Computed values

When BaGa2SiIn [Fmm2] is calculated with PET-OMat-S (machine-learned potential), the energy relative to the composition-weighted average of BaGa3In and BaSi3In in their I4mm forms is 1.751 meV/atom.